r2SCAN with spin-orbit coupling run on BiAsSe₂S [R3m, no. 160] finished: conduction-band-edge spin splitting calculated with r²SCAN = 149 meV, linear spin-splitting coefficient at the conduction band minimum (r2SCAN) = 2.10 eV Å, r2SCAN Rashba fraction of the CBM spin texture = 100 %, fraction of the CBM spin texture along a single axis (r2SCAN) = 50 %, overall single-axis fraction of the CBM spin texture (r2SCAN) = 50 %, valley splitting at the valence band maximum (r2SCAN) = 0.000 meV